Calculated properties

formula; symmetry; system; theory; remark; distance from the Mn atom to its nearest neighbour, N (charge +2) [Å]
wurtzite InN; P63mc; interstitial Mn; DD-RSH-CAM; this charge state isn't settled; 2.11